Calculations on monoclinic Si in C2/m, No. 12 (+2% uniaxial strain parallel to [100]) with GGA-PBEsol yield an energy relative to the unstrained cell of 2.958 meV/atom and a uniaxial stress, positive in tension of 2.337 GPa. Calculations on trigonal K3HCl2 in P-3m1, No. 164 (+1.5% uniaxial strain parallel to [11-20]) with PET-OMat-S (machine-learned potential) yield an energy relative to the unstrained cell of 0.387 meV/atom and a uniaxial stress, positive in tension of 0.277 GPa. With PET-OMat-S (machine-learned potential), we obtain for trigonal Nb3V2CN4 in P3m1, No. 156 an elastic constant C44 of 160.7 GPa, a Poisson's ratio (Hill average) of 0.244, a longitudinal speed of sound in a polycrystal of 8.900 km/s, a transverse speed of sound in a polycrystal of 5.181 km/s and an elastic Debye temperature of 787.0 K. With GGA-PBEsol, we obtain for tetragonal Sc3Pd2Ni in P4/mmm, No. 123 a lowest optical phonon at the zone centre (negative if imaginary) of 78.61 cm⁻¹. Calculations on tetragonal Ta4Cr3 in I4/mmm, No. 139 with r²SCAN yield a bulk modulus of 225 GPa. Calculations on rhombohedral Mg2IrCu3 in R-3m, No. 166 with SevenNet-0 (machine-learned potential) (remark: without LO-TO splitting) yield a highest zone-center phonon of 295 cm-1. With GGA-PBEsol, we obtain for hexagonal Sc3Zn4Si2 in P-62m, No. 189 (remark: without LO-TO splitting) a highest zone-center phonon of 349 cm-1. Calculations on monoclinic Ag2CdGeS2Te2 in C2, No. 5 with r²SCAN yield a hole mass (harmonic mean over directions) of 0.271 m_e and a highest zone-centre vibration of the computed cell of 350.4 cm⁻¹. With HSE, we obtain for rhombohedral BaCu3 in R-3m, No. 166 a formation energy of -0.04 eV/atom. With PBEsol+DMFT, we obtain for NbW2AlN4 in P3m1 a largest lasting moment of a d shell in the paramagnet of 0.055 μB, a largest instantaneous moment of a d shell of 1.623 μB and a mass enhancement of the quasiparticles of 1.021. Calculations on Sn2Ge3S2Se3 in R3m with GGA-PBEsol (remark: doubtful: it relaxed to a cell whose proportions differ from the given one's by over 8%) yield a volume of 22.5 Å³/atom. Calculations on BaO3 in Aea2 with GGA-PBEsol yield an electron effective mass of 1.24 m_e. With HSE, we obtain for triclinic Be2Al2Si2P5N in P1, No. 1 an electron effective mass of 0.46 m_e. Calculations on rhombohedral BeHgCd2S4 in R3m, No. 160 with B3LYP yield a volume of 23.7 Å³/atom. With GGA-PBEsol, we obtain for trigonal C7Ge4Si in P3m1, No. 156 a lowest optical phonon at the zone centre (negative if imaginary) of 45.74 cm⁻¹. Calculations on orthorhombic ordered Si0.5Ge0.25Sn0.25 in Fmm2, No. 42 (+0.5% uniaxial strain parallel to [001]) with LDA yield an energy relative to the unstrained cell of 0.171 meV/atom and a uniaxial stress, positive in tension of 0.445 GPa.